cubic nickel monoaluminide (NiAl) (space group Pm-3m, cubic), under uniaxial compression along [100], all other stress components relaxed by DFT-r2SCAN → interatomic distance of the Ni-Ni neighbours stretched most by the load at 10% strain in compression 2.976 Å